DFT results

Q: What does r2SCAN on r2SCAN+rVV10 geometries give for a surface Hf atom (bonded to 4 F and 4 O; 2.2 Å below the adsorbate-free surface's top heavy atom; one of 2 alike) beside intact adsorbed TiCl4 on fluorinated monoclinic HfO2(-111) surface (18.3 F/nm²) (adsorption density 0.76 nm⁻²) (remark: the surface is metastable, as it has a lower form; partly dissociated, with a bond stretched by over 18%; a bond of the surface opens)?
A: The Bader charge of Hf (ground state) is 2.74 e, the Bader charge of Hf (with the core hole, counting its charge) is 2.93 e and the range of the initial-state Hf 4f7/2 shifts over the like atoms (highest less lowest) is 0.18 eV.